Computed values

## near-interface V_Si at SiO2/4H-SiC(11-20), 4-fold C-coordinated site in 4H-SiC, 5.3 Å away from interface 1
HSE06 results
remark: one site in one model; this method missed its lab check
C-13 isotropic hyperfine constant (A_iso) on the maximum-spin atom, charge state -3: 123.7 MHz

## C interstitial near the amorphous HfO2/amorphous InGaZn4O7 interface, 4.3 Å into the amorphous HfO2 from interface 1, bonded to 3 O at charge +4, bonded to 1 Hf + 2 O at charge +2
HSE06 results
remark: one site in one model; this method missed its lab check
C-13 isotropic hyperfine constant (A_iso) on the maximum-spin atom, charge state +3: 348.9 MHz

## C on Ga's site with added H near the interface of Al2O3 on GaN(0001), 5.9 Å into the GaN from interface 1, the Ga face, (0001), of GaN against Al2O3
HSE06 results
remark: one site in one model; the passivant doesn't stay bonded at the defect; this method missed its lab check
C-13 isotropic hyperfine constant (A_iso) on the maximum-spin atom, charge state +1: 172.6 MHz